Calculated properties

Mg2Sc2Cu3Zn in P-4m2
functional: PBEsol
lowest optical-branch frequency at the BZ center (negative for an imaginary mode): 56.43 1/cm
phonon-limited basal-plane resistivity at 300 K: 18.46 μΩ cm
e-ph resistivity at 300 K (I ∥ c): 18.43 μΩ cm
λ: 0.402
mean free path le of conduction electrons at 300 K: 6.002 nm

In3AlNAs3 in Cm
functional: PBEsol
remark: without LO-TO splitting
maximum zone-center phonon frequency (no LO-TO splitting): 599 1/cm

CrPt2Ni in P4/mmm
functional: MS1
magnetic moment: 0.97 μB/atom

RbNa2TaSe4 in I-42m
functional: HSE06
theoretical smallest valence-to-conduction band gap at the same k-point: 2.902 eV